When Cd3Mg4S4Se3 in R3m is calculated with SevenNet-l3i5+D3(BJ) (machine-learned potential) (remark: without LO-TO splitting), the highest-frequency Γ mode without LO–TO splitting is 368 cm⁻¹.
We ran SevenNet-0 (machine-learned potential) on SrMg2CO in P3m1 (-0.8% biaxial strain in the (10-10) plane) (remark: without LO-TO splitting) and found that its highest-frequency Γ mode without LO–TO splitting is 538 cm⁻¹.